Computed values

Formula  Space group  Method  Result
CdRaOSe  P63mc, No. 186  r2SCAN+rVV10  electron effective mass 0.20 m_e
Al2TlRbBr8  R-3, No. 148  r2SCAN+rVV10  d_NN(Al–Br) 2.30 Å; d_NN(Tl–Br) 3.34 Å; d_NN(Rb–Br) 3.63 Å